Simulation summary

Hf4In3 in P6/mmm
functional: r2SCAN
maximum ρλ over the transport axes: 47.3 ×10⁻¹⁶ Ω m²

Y2FeZn in P4/mmm
functional: r2SCAN
maximum ρλ over the transport axes: 15.0 ×10⁻¹⁶ Ω m²
current spin polarisation P: 42 %